Calculated properties

## ScCu3Al2 (P63/mmc)
r²SCAN results
reflectance (450 nm): 56 %
reflectance (550 nm): 56 %
reflectance (633 nm): 58 %
reflectance (650 nm): 58 %